First-principles data

SevenNet-l3i5+D3(BJ) (machine-learned potential) gives In3GaSe3S (P3m1) a C44 of 6.47 GPa.
PET-MAD-S 1.6 (machine-learned potential) predicts that wurtzite BeTe has a cell volume per atom of 23 Å³/atom.
GGA-PBEsol gives MgZn3O4 (#156) (+2% strain along [0001], no Poisson relaxation) a mean distance to the closest neighbouring atom of 1.985 Å, a shortest Mg–X distance (X in the first shell) of 1.973 Å and a longest Mg bond length in the first coordination shell of 2.002 Å.
GGA-PBEsol gives La2LuScO6 (#187) (same cell size and shape as Y2LuScO6) an electron effective mass m* of 0.90 m_e.